* Mg8RuRh3Ir2Au2 (Pm): mBEEF (remark: doubtful: it includes the strain energy of another functional's geometry) formation enthalpy -0.47 eV per atom